Simulation summary

Task: estimate the r2SCAN result for MnCoNi2 (I4/mmm).
Answer: magnetization M 1.71 μB/atom

Q: What does r2SCAN give for Cu3Ag (Pmmm)?
A: The CIELAB lightness is 86, the redness (a*) is 3, the yellowness (b*) is 8 and the CIE 1976 a,b chroma is 9.

Q: What does r2SCAN give for InSbO4 (P21/c)?
A: The average volume per atom is 12.2 Å³/atom.

Q: What does r2SCAN give for Y2Sc2BCl5 (C2/m)?
A: The CIELAB lightness is 60, the redness (a*) is 1, the yellowness (b*) is 9 and the CIE 1976 a,b chroma is 9.

Task: estimate the r2SCAN result for post-perovskite CaRhO3.
Answer: N_3d(EF) of Ca in states/(eV·Ca atom) 0.017, N_4d(EF) of Rh in states/(eV·Rh atom) 0.77 and N_2p(EF) of O in states/(eV·O atom) 0.22

Task: estimate the r2SCAN+rVV10 shifted to the HSE06 gap result for Rb2Eu2SbAs (P4mm).
Answer: computed E_onset − Eg 0.08 eV, direct absorption edge (α = 10 μm⁻¹) 1.62 eV, α_direct at λ = 589 nm 9.9 per μm and ideal solar cell efficiency for a 0.5 μm thick absorber with direct absorption only 29.9 %

Q: What does r2SCAN give for FeAl2S4 (I-4)?
A: The computed lowest direct bandgap is 0.86 eV.

Q: What does r2SCAN give for Co3Ir (I4/mmm)?
A: The average volume per atom is 12.0 Å³/atom.

Task: estimate the r2SCAN result for YIr2Si4 (Pnma).
Answer: NN Ir–Si separation 2.44 Å and NN Y–Si separation 2.85 Å

Q: What does r2SCAN give for DyMnB4 (Pbam)?
A: The stiffness coefficient c11 is 510 GPa, the stiffness coefficient c12 is 62.5 GPa, the stiffness coefficient c13 is 74.2 GPa, the stiffness coefficient c22 is 501 GPa, the stiffness coefficient c23 is 70.5 GPa and the stiffness coefficient c33 is 344 GPa.

Task: estimate the r2SCAN+rVV10 result for C7H6BrNO (P212121).
Answer: Vzz(O) 20.3 ×10²¹ V/m², O-site field-gradient asymmetry parameter 0.50, O quadrupolar coupling magnitude 12.5 MHz, highest nuclear quadrupole resonance frequency of oxygen 3.60 MHz, Vzz(N) -9.96 ×10²¹ V/m² and N-site field-gradient asymmetry parameter 0.75

Q: What does r2SCAN give for Y2InGa3 (Fmmm)?
A: The N(EF) is 0.39 per eV per atom.

Q: What does r2SCAN give for Mn2Fe4Ge2C (Fmmm)?
A: The Vzz(Mn) is -9.31 ×10²¹ V/m², the Mn-site field-gradient asymmetry parameter is 0.20, the Mn quadrupolar coupling magnitude is 74.3 MHz, the highest nuclear quadrupole resonance frequency of manganese is 22.1 MHz, the Vzz(Ge) is -3.70 ×10²¹ V/m² and the Ge-site field-gradient asymmetry parameter is 0.62.

Q: What does r2SCAN give for Y2NiIr4Ge3 (P-4m2)?
A: The unsigned on-site spin magnetic moment (Ni, w/ SOC) is 0.34 Bohr magnetons and the net spin magnetic moment including spin–orbit interaction is 0.42 μB per formula unit.

Task: estimate the r2SCAN result for cubic SrNbO3.
Answer: real part of the dielectric function at 633 nm -1.6 and imaginary part of the dielectric function at 633 nm 0.31

Q: What does r2SCAN give for Pt3Cu4 (Imm2)?
A: The average volume per atom is 13.3 Å³/atom.

Q: What does r2SCAN+rVV10 give for VMoSe2S2 (P-6m2)?
A: The imaginary part of the interband dielectric function at 0.5 eV is 0.63, the imaginary part of the interband dielectric function at 0.75 eV is 1.6, the imaginary part of the interband dielectric function at 1 eV is 2.2, the imaginary part of the interband dielectric function at 1.25 eV is 2.8, the imaginary part of the interband dielectric function at 1.5 eV is 3.7 and the imaginary part of the interband dielectric function at 2 eV is 11.

Task: estimate the r2SCAN result for Mg2In8Bi (P4/mmm).
Answer: 400–700 nm absorption cross section per volume of a sphere in water in the small-particle limit 5.4 μm²/μm³ and 700–1350 nm absorption cross section per volume of a sphere in water in the small-particle limit 1.4 μm²/μm³

Q: What does r2SCAN give for Co4NiRh (P-1)?
A: The number of electrons in occupied 3d states per Co atom is 7.7, the normalized first moment of the occupied Co 3d projected density of states about EF is -2.94 eV, the number of electrons in occupied 3d states per Ni atom is 8.8, the normalized first moment of the occupied Ni 3d projected density of states about EF is -2.22 eV, the number of electrons in occupied 4d states per Rh atom is 8.4 and the normalized first moment of the occupied Rh 4d projected density of states about EF is -3.33 eV.

Task: estimate the r2SCAN+rVV10 shifted to the HSE06 gap result for Na3VO2(HIO6)·5H2O (P-1).
Answer: direct absorption edge (α = 1 μm⁻¹) 4.78 eV, computed E_onset − Eg 0.21 eV, direct absorption edge (α = 10 μm⁻¹) 4.84 eV, α_direct at λ = 589 nm 0.00 per μm and ideal solar cell efficiency for a 0.5 μm thick absorber with direct absorption only 0.0 %

Task: estimate the HSE06 result for V3O4F2 (P-1).
Answer: computed band gap 1.74 eV

Task: estimate the r2SCAN+rVV10 result for NH4SnBr3 (P21).
Answer: formation energy from the elements -0.67 eV/atom

Q: What does r2SCAN give for Sr5In2 (Ibam)?
A: The imaginary part of the interband dielectric function at 0.5 eV is 30, the imaginary part of the interband dielectric function at 0.75 eV is 31, the imaginary part of the interband dielectric function at 1 eV is 28, the imaginary part of the interband dielectric function at 1.25 eV is 24, the imaginary part of the interband dielectric function at 1.5 eV is 28 and the imaginary part of the interband dielectric function at 2 eV is 14.

Task: estimate the r2SCAN result for Tl3HgCd2F9 (P-3m1).
Answer: electron effective mass for density of states calculations 2.3 m_e, effective conduction band density of states (300 K) 8.8e+19 per cm³, spacing of the two lowest CBs 0.78 eV, hole effective mass 1.1 m_e, density of states effective mass of holes 7.0 m_e and effective density of states for holes at T = 300 K 4.6e+20 per cm³

Q: What does r2SCAN give for ZrPt5 (Cmmm)?
A: The real part of the dielectric function at 633 nm is 5.7 and the imaginary part of the dielectric function at 633 nm is 29.

Q: What does r2SCAN give for K5NbO5 (C2/c)?
A: The energy spacing of the two uppermost valence bands is 0.00 eV.

Task: estimate the r2SCAN result for Sr6GaSi2 (Immm).
Answer: average volume per atom 35.7 Å³/atom

Q: What does HSE06 give for taaffeite (Mg3BeAl8O16)?
A: The computed lowest direct bandgap is 7.35 eV and the computed band gap with SOC is 7.34 eV.

Q: What does r2SCAN with spin–orbit coupling give for Zr2ON2 (P1)?
A: The valence-band spin-splitting energy is 10 meV and the CB spin splitting is 0.00 meV.

Q: What does r2SCAN shifted to the HSE06 gap with spin–orbit coupling give for Cs2UO4 (I4/mmm)?
A: The direct absorption edge (α = 1 μm⁻¹) is 3.82 eV, the computed E_onset − Eg is 0.68 eV, the direct absorption edge (α = 10 μm⁻¹) is 4.40 eV, the α_direct at λ = 589 nm is 0.00 per μm and the ideal solar cell efficiency for a 0.5 μm thick absorber with direct absorption only is 0.4 %.

Q: What does r2SCAN give for Au2SnP2 (Cmcm)?
A: The Vzz(Sn) is 5.99 ×10²¹ V/m², the Sn-site field-gradient asymmetry parameter is 0.69, the Vzz(P) is -5.81 ×10²¹ V/m² and the P-site field-gradient asymmetry parameter is 0.43.

Q: What does r2SCAN give for Sr2CaRh4Sb3 (P-4m2)?
A: The average volume per atom is 22.4 Å³/atom.